{"compound": "F-43m SiGe (110) contacted by Fm-3m CoSi2 (110), fit 2", "method": "r2SCAN+rVV10 with HSE06 band edges", "remark": "this method failed a lab check: a barrier's change between two metals on one substrate", "electron injection barrier [eV]": 0.766, "hole injection barrier [eV]": 0.242}
{"compound": "C2/m SrBi2O4 (100)/P42/mnm MgF2 (110) stack", "method": "r2SCAN+rVV10 with HSE06 band edges", "valence band offset ΔEv (positive if lower in MgF2) [eV]": 4.23, "conduction band offset ΔEc (positive if lower in MgF2) [eV]": -1.87}
{"compound": "2D heterostructure ZrSeS/MoxW1−xSe2 (x = 0.5)", "method": "r2SCAN+rVV10", "interlayer adhesion energy [meV Å⁻²]": 15.6, "interlayer distance d [Å]": 3.40, "interfacial dipole shift [eV]": 0.0921}
{"compound": "P63/mmc Ho (10-10)/Fm-3m NaCl (100) interface", "method": "r2SCAN+rVV10", "remark": "this method failed a lab check: work of separation", "work of separation W_sep [J m⁻²]": 0.440}
{"compound": "Ta on top of BeTe (110)", "method": "r2SCAN with HSE06 band edges", "remark": "this method failed a lab check: a barrier's change between two contacts on one III–V crystal; this method failed a lab check: a barrier's change between two nitrides or other such compounds on Si or Ge", "electron injection barrier [eV]": 1.13, "hole injection barrier [eV]": 1.28}
{"compound": "R3m MoS2(0001) on Pm-3m SrTiO3(100)", "method": "r2SCAN+rVV10", "work of separation W_sep [J m⁻²]": 0.507, "smallest cross-interface atomic separation [Å]": 2.85, "interface dipole (ID) [eV]": -0.163}
{"compound": "2D heterostructure Mg(OH)2/PtSSe", "method": "r2SCAN+rVV10 with HSE06 band edges", "conduction band offset ΔEc (positive if lower in PtSSe) [eV]": 2.82}
{"compound": "Fdd2 PdF4(010) on R-3c NdAlO3(10-11)", "method": "r2SCAN+rVV10 with HSE06 band edges", "remark": "4f levels left out", "valence band offset ΔEv (positive if lower in NdAlO3) [eV]": -1.09, "conduction band offset ΔEc (positive if lower in NdAlO3) [eV]": -3.81}
{"compound": "LiCu2Sn", "space_group": "P63/mmc", "system": "compare: mixture", "method": "LDA against the same mixture relaxed again", "LDA energy relative to the mixture of competing phases [meV atom⁻¹]": 2}
{"compound": "Fm-3m Cu (100)/P-1 HfZrO4 (001) [baddeleyite (001)] interface", "method": "r2SCAN+rVV10", "smallest cross-interface atomic separation [Å]": 2.02, "interface dipole (ID) [eV]": 0.293}
{"compound": "Fm-3m Mg2Sn (110)/F-43m CdTe (110) stack", "method": "r2SCAN+rVV10 with HSE06 band edges", "valence band offset ΔEv (positive if lower in CdTe) [eV]": 1.54, "conduction band offset ΔEc (positive if lower in CdTe) [eV]": 0.289}
{"compound": "Fm-3m Na2S (110)/F-43m InSb (110) interface", "method": "r2SCAN+rVV10", "work of separation W_sep [J m⁻²]": 0.809, "smallest cross-interface atomic separation [Å]": 2.67, "interface dipole (ID) [eV]": -1.57}